First-principles data

HSE06 on r2SCAN geometries predicts that an O vacancy holding one H (charge 0; as H on metal; the missing O was bonded to 4 In; nearest metals In at 2.1 Å, In at 2.1 Å, In at 2.1 Å, In at 2.6 Å and In at 2.9 Å) in amorphous In-Ga-Zn oxide (In:Ga:Zn = 3:2:1) (remark: not checked against measurements; a learned potential made the glass; it may ionize in a larger cell; this form is never the stable one in HSE06) has a standard deviation of the whole ESR pattern from In, Ga and H hyperfine splittings of 361.2 mT, a standard deviation of the whole ESR pattern from In, Ga and H hyperfine splittings (without the nucleus that adds most) of 205.0 mT and a participation ratio of the spin (as a share of a cell of about 170 atoms) of 0.042.

HSE06 on r2SCAN geometries predicts that an O vacancy with one H 2.5 Å away (charge 0; as H on metal; the missing O was bonded to 2 Ga and 1 Zn; the metals nearest to the vacant site are Ga at 1.7 Å, Ga at 1.8 Å, Zn at 2.4 Å, Ga at 2.9 Å and Ga at 3.1 Å) in amorphous Ga-Zn oxide (Ga:Zn = 5:1) (remark: not checked against measurements; a learned potential made the glass; this form is never the stable one in HSE06) has a standard deviation of the whole ESR pattern from In, Ga and H hyperfine splittings of 50.3 mT, a standard deviation of the whole ESR pattern from In, Ga and H hyperfine splittings (without the nucleus that adds most) of 21.5 mT and a participation ratio of the spin (as a share of a cell of about 170 atoms) of 0.040.

LAK on r2SCAN geometries predicts that an O vacancy (charge +1) in amorphous In-Ga oxide (In:Ga = 1:1) (remark: not checked against measurements; a learned potential made the glass; such forms are almost never the stable ones; some sites may ionize in a larger cell; some sites aren't minima in HSE06) has a standard deviation of the whole ESR pattern from In, Ga and H hyperfine splittings (mean over 27 sites) of 220.5 mT, a standard deviation of the whole ESR pattern from In, Ga and H hyperfine splittings (lowest of 27 sites) of 48.1 mT, a standard deviation of the whole ESR pattern from In, Ga and H hyperfine splittings (highest of 27 sites) of 806.5 mT and a scatter (1σ) of the standard deviation of the whole ESR pattern from In, Ga and H hyperfine splittings (over 27 sites) of 200.3 mT.

LAK on r2SCAN geometries predicts that an O vacancy (charge +1) in amorphous phase of In-Ga-Zn-O with 4:1:1 cation stoichiometry (remark: not checked against measurements; a learned potential made the glass; such forms are almost never the stable ones; most sites may ionize in a larger cell; some sites aren't minima in HSE06) has a standard deviation of the whole ESR pattern from In, Ga and H hyperfine splittings (mean over 12 sites) of 236.6 mT, a standard deviation of the whole ESR pattern from In, Ga and H hyperfine splittings (lowest of 12 sites) of 48.8 mT, a standard deviation of the whole ESR pattern from In, Ga and H hyperfine splittings (highest of 12 sites) of 662.3 mT and a scatter (1σ) of the standard deviation of the whole ESR pattern from In, Ga and H hyperfine splittings (over 12 sites) of 168.7 mT.

HSE06 on r2SCAN geometries gives an O vacancy holding one H (charge 0; as H on metal; the missing O was bonded to 3 In; nearest metals In at 2.1 Å, In at 2.2 Å, In at 2.8 Å, In at 2.9 Å and In at 3.5 Å) in amorphous In-Zn-O with In:Zn = 2:1 (remark: not checked against measurements; a learned potential made the glass; the structure isn't a minimum in HSE06; this form is never the stable one in HSE06) a standard deviation of the whole ESR pattern from In, Ga and H hyperfine splittings of 267.5 mT, a standard deviation of the whole ESR pattern from In, Ga and H hyperfine splittings (without the nucleus that adds most) of 179.2 mT and a participation ratio of the spin (as a share of a cell of about 170 atoms) of 0.048.

LAK on r2SCAN geometries gives an O vacancy holding one H (charge 0; as H on metal; the missing O was bonded to 1 In and 2 Ga; nearest metals Ga at 1.8 Å, In at 2.2 Å, Ga at 2.3 Å, Ga at 3.3 Å and Ga at 3.7 Å) in amorphous In-Ga oxide (In:Ga = 1:2) (remark: not checked against measurements; a learned potential made the glass; this form is never the stable one in HSE06) a standard deviation of the whole ESR pattern from In, Ga and H hyperfine splittings of 109.5 mT, a standard deviation of the whole ESR pattern from In, Ga and H hyperfine splittings (without the nucleus that adds most) of 18.2 mT and a participation ratio of the spin (as a share of a cell of about 180 atoms) of 0.028.

LAK on r2SCAN geometries predicts that an O vacancy holding one H (charge 0; as H on metal; the missing O was bonded to 2 Ga and 2 Zn; nearest metals Ga at 1.8 Å, Zn at 1.8 Å, Zn at 2.5 Å, Ga at 2.6 Å and Zn at 3.3 Å) in amorphous phase of In-Ga-Zn-O with 1:1:4 cation stoichiometry (remark: not checked against measurements; a learned potential made the glass; it may ionize in a larger cell; this form is never the stable one in HSE06) has a standard deviation of the whole ESR pattern from In, Ga and H hyperfine splittings of 60.8 mT, a standard deviation of the whole ESR pattern from In, Ga and H hyperfine splittings (without the nucleus that adds most) of 8.7 mT and a participation ratio of the spin (as a share of a cell of about 160 atoms) of 0.049.

LAK on r2SCAN geometries gives an O vacancy with one H 2.6 Å away (charge 0; as H on metal; the missing O was bonded to 1 Ga and 3 Zn; the metals nearest to the vacant site are Ga at 2.0 Å, Zn at 2.3 Å, Zn at 2.6 Å, Zn at 2.8 Å and Zn at 3.3 Å) in amorphous InGaZnO4 of low density (5.53 g/cm³) (remark: not checked against measurements; a learned potential made the glass; the structure isn't a minimum in HSE06; it may ionize in a larger cell; this form is never the stable one in HSE06) a standard deviation of the whole ESR pattern from In, Ga and H hyperfine splittings of 64.4 mT, a standard deviation of the whole ESR pattern from In, Ga and H hyperfine splittings (without the nucleus that adds most) of 28.8 mT and a participation ratio of the spin (as a share of a cell of about 170 atoms) of 0.066.

HSE06 on r2SCAN geometries gives an O vacancy with one H 2.3 Å away (charge 0; as H on metal; the missing O was bonded to 2 In and 1 Ga; the metals nearest to the vacant site are Ga at 1.6 Å, In at 1.9 Å, In at 3.3 Å, In at 3.4 Å and Ga at 3.6 Å) in amorphous phase of In-Ga-Zn-O with 2:3:1 cation stoichiometry (remark: not checked against measurements; a learned potential made the glass; this form is never the stable one in HSE06) a standard deviation of the whole ESR pattern from In, Ga and H hyperfine splittings of 214.0 mT, a standard deviation of the whole ESR pattern from In, Ga and H hyperfine splittings (without the nucleus that adds most) of 37.8 mT and a participation ratio of the spin (as a share of a cell of about 170 atoms) of 0.041.

r²SCAN predicts that an O vacancy holding one H (charge 0; as H on metal; the missing O was bonded to 2 In and 2 Zn; nearest metals In at 1.9 Å, Zn at 2.2 Å, In at 2.3 Å, Zn at 2.3 Å and In at 3.3 Å) in amorphous In-Ga-Zn oxide (In:Ga:Zn = 4:2:3) (remark: not checked against measurements; a learned potential made the glass; this form is never the stable one in HSE06) has a standard deviation of the whole ESR pattern from In, Ga and H hyperfine splittings of 376.8 mT, a standard deviation of the whole ESR pattern from In, Ga and H hyperfine splittings (without the nucleus that adds most) of 106.4 mT and a participation ratio of the spin (as a share of a cell of about 170 atoms) of 0.047.

LAK on r2SCAN geometries predicts that an O vacancy holding one H (charge 0; as H on metal; the missing O was bonded to 1 In and 3 Zn; nearest metals Zn at 1.6 Å, In at 2.1 Å, Zn at 2.1 Å, Zn at 2.1 Å and Zn at 3.1 Å) in amorphous In-Zn-O with In:Zn = 1:3 (remark: not checked against measurements; a learned potential made the glass; it may ionize in a larger cell; this form is never the stable one in HSE06) has a standard deviation of the whole ESR pattern from In, Ga and H hyperfine splittings of 76.9 mT, a standard deviation of the whole ESR pattern from In, Ga and H hyperfine splittings (without the nucleus that adds most) of 3.3 mT and a participation ratio of the spin (as a share of a cell of about 150 atoms) of 0.088.

r²SCAN predicts that an O vacancy with one H 2.3 Å away (charge 0; as H on metal; the missing O was bonded to 3 In; the metals nearest to the vacant site are In at 1.9 Å, In at 2.1 Å, In at 2.2 Å, In at 2.9 Å and In at 3.3 Å) in amorphous In-Zn-O with In:Zn = 5:1 (remark: not checked against measurements; a learned potential made the glass; it may ionize in a larger cell; this form is never the stable one in HSE06) has a standard deviation of the whole ESR pattern from In, Ga and H hyperfine splittings of 170.1 mT, a standard deviation of the whole ESR pattern from In, Ga and H hyperfine splittings (without the nucleus that adds most) of 115.2 mT and a participation ratio of the spin (as a share of a cell of about 170 atoms) of 0.075.

r²SCAN gives an O vacancy holding one H (charge 0; as H on metal; the missing O was bonded to 1 Ga and 2 Zn; nearest metals Ga at 1.7 Å, Zn at 2.0 Å, Zn at 2.1 Å, Ga at 2.9 Å and Zn at 3.3 Å) in amorphous Ga-Zn-O with Ga:Zn = 1:1 (remark: not checked against measurements; a learned potential made the glass; it may ionize in a larger cell; this form is never the stable one in HSE06) a standard deviation of the whole ESR pattern from In, Ga and H hyperfine splittings of 7.2 mT, a standard deviation of the whole ESR pattern from In, Ga and H hyperfine splittings (without the nucleus that adds most) of 5.6 mT and a participation ratio of the spin (as a share of a cell of about 160 atoms) of 0.043.

HSE06 on r2SCAN geometries predicts that an O vacancy holding one H (charge 0; as H on metal; the missing O was bonded to 3 Ga; nearest metals Ga at 1.7 Å, Ga at 2.5 Å, Ga at 2.7 Å, Ga at 3.2 Å and Ga at 3.7 Å) in amorphous Ga2O3 (a-Ga2O3) (remark: not checked against measurements; a learned potential made the glass; this form is never the stable one in HSE06) has a standard deviation of the whole ESR pattern from In, Ga and H hyperfine splittings of 197.9 mT, a standard deviation of the whole ESR pattern from In, Ga and H hyperfine splittings (without the nucleus that adds most) of 4.3 mT and a participation ratio of the spin (as a share of a cell of about 180 atoms) of 0.015.

r²SCAN predicts that an O vacancy holding one H (charge 0; as H on metal; the missing O was bonded to 4 Zn; nearest metals Zn at 1.9 Å, Zn at 2.0 Å, Zn at 2.1 Å, Zn at 2.4 Å and Zn at 3.6 Å) in amorphous Ga-Zn-O with Ga:Zn = 1:5 (remark: not checked against measurements; a learned potential made the glass; this form is never the stable one in HSE06) has a standard deviation of the whole ESR pattern from In, Ga and H hyperfine splittings of 1.6 mT, a standard deviation of the whole ESR pattern from In, Ga and H hyperfine splittings (without the nucleus that adds most) of 0.5 mT and a participation ratio of the spin (as a share of a cell of about 150 atoms) of 0.051.

r²SCAN gives an O vacancy holding one H (charge 0; as H on metal; the missing O was bonded to 1 Ga and 3 Zn; nearest metals Zn at 1.7 Å, Zn at 2.0 Å, Zn at 2.1 Å, Ga at 2.2 Å and Zn at 3.3 Å) in amorphous Ga-Zn-O with Ga:Zn = 1:2 (remark: not checked against measurements; a learned potential made the glass; this form is never the stable one in HSE06) a standard deviation of the whole ESR pattern from In, Ga and H hyperfine splittings of 23.6 mT, a standard deviation of the whole ESR pattern from In, Ga and H hyperfine splittings (without the nucleus that adds most) of 2.7 mT and a participation ratio of the spin (as a share of a cell of about 160 atoms) of 0.077.